Simulation summary

zinc-blende aluminum arsenide [No. 216], Al(As)^{0}, 32-atom simulation cell by optB88-vdW (remark: doubtful) => net spin moment of the cell 1.974 μB
LuCu5 [No. 216], Cu(Lu)^{0}, 24-atom simulation cell by r²SCAN => density of states within about 0.4 eV of the Fermi level 0.416 states/eV per atom
SnSiO4 [No. 4] by WC (remark: doubtful: it includes the strain energy of another functional's geometry) => formation energy -2.07 eV per atom
HfNbCN [No. 123] by PET-OMat-S (machine-learned potential) => shear modulus (Hill average) 143.9 GPa, Young's modulus (Hill average) 365.4 GPa, elastic constant C11 483.1 GPa, elastic constant C12 230.0 GPa, elastic constant C13 116.2 GPa, elastic constant C33 495.8 GPa
L12 Fe3Ga(111) slab, thickness t = 8.3 Å by PBE => work function 4.81 eV
Hf3Zr2S10 [No. 12], freestanding sheet, number of layers: 1 by r2SCAN+D3(BJ) => cleavage energy 0.33 J/m²
β-germanium nitride(0001) slab [No. 176], thickness t = 6.2 Å by PBE (remark: doubtful: it includes the strain energy of another functional's geometry) => surface energy 1.88 J/m²
AlNbN2Br2 [No. 6], freestanding sheet, number of layers: 1 by vdW-DF-cx => cleavage energy 0.39 J/m²
InGa3Se3S [P3m1], Pb substituting for In, 1 in 4 by PET-OMat-S+D3(BJ) (machine-learned potential) => substitution energy 1.29 eV
Sn2SiGeS8 [C2] by PET-OMat-S (machine-learned potential) => shear modulus (Hill average) 13.07 GPa, Young's modulus (Hill average) 30.38 GPa, highest zone-centre vibration of the computed cell 539.6 cm⁻¹, energy of mixing from SiGe3S8 and Sn3SiS8 in the C2 structure -6.788 meV/atom, Poisson's ratio (Hill average) 0.162, longitudinal speed of sound in a polycrystal 3.261 km/s
silver sulfide(100) slab [No. 63], thickness t = 7.0 Å by LDA => calculated smallest direct gap 1.142 eV [experiment: bulk Ag2S (P21/c): band gap = 1.14 eV]
thortveitite-type magnesium pyroarsenate(110) slab, thickness t = 5.1 Å by PET-OMat-S (machine-learned potential) => surface energy 0.56 J/m²